Computed values

[PBE0@PBE] PbF2 [Fm-3m], Sb substituting for Pb, 1 in 8 (remark: doubtful): computed width of the largest electronic gap close to E_F = 2.707 eV [lab value: undoped PbF2 (cubic, Fm-3m): band gap = 5.0 eV]
[DFT (LDA)] orthorhombic magnesium germanium nitride, Cu_Mg, on 1 of 8 sublattice sites: unit-cell edge length a = 5.426 angstrom, b-axis length = 6.567 angstrom, c-axis length = 5.128 angstrom, doped-site bond distance d_avg, averaged over the 4 nearest neighbours = 2.026 angstrom, relative variation of the volume per atom = -0.738 %
[rVV10] ordered W0.25Mo0.75SeTe [No. 44], F_i^×, pure-element reservoirs, 24-atom supercell: defect formation enthalpy ΔH_f = -0.09 eV
[DFT (LDA)] B2 IrAl [No. 221]: average electron speed at the Fermi level = 4.542 10⁵ m/s
[optB88-vdW] Ti2CN [Pmmn], (100) surface, 7.5 Å film: work function Φ = 3.88 eV
[optB88-vdW] CuZnO2, (110) film, ~8 Å thick ({110} of the parent tetragonal lattice), outermost Cu replaced by Pb (remark: doubtful: the run may have ended in a false, metastable or unconverged electronic or spin state): CBM depth below vacuum = 4.37 eV
[DFT-PBEsol] ordered Hf0.25Ti0.5Zr0.25O2 [No. 38] (remark: doubtful: the cell and its end members may not have kept one structure): ΔH_mix relative to Hf3ZrO8 (Amm2) and Ti3ZrO8 (Amm2) = 44.19 meV/atom
[MACE-MPA-0 (machine-learned potential)] Sn2SiGe3 [No. 156], Sb_Sn (next to 4 Sn), on 1 of 12 sublattice sites: energy of substitution = 0.07 eV
[HSE03] ScInO3 [No. 161], (11-20) surface, 10.8 Å thick film: ionisation energy = 7.37 eV
[DFT-PBEsol] LiCaSb [No. 129], +1% biaxial strain in the (001) plane, indexed on the ordered cell: computed width of the largest electronic gap close to E_F = 0.723 eV, computed energy gap between occupied and unoccupied states = 0.723 eV
[DFT (LDA)] InGa5Te6 [Cm], sheet, 1 layer: ionisation energy = 4.98 eV
[CHGNet 0.3.0 (machine-learned potential)] ordered In0.75Ga0.25P [No. 8]: cell volume per atom = 24.5 Å³/atom